We ran r2SCAN on HSE06 geometries on Cu on B's site in BN (F-43m) (charge +1, spin 3/2, about Td symmetry, nucleus: B with 4 N at 1.55 to 1.57 Å, 4.44 Å from the atom with the most spin, mean of 12 alike) and found that its nuclear quadrupole coupling constant of ¹¹B is -0.14 MHz and its N↑ − N↓ in the atom's Voronoi cell is -0.002 electrons.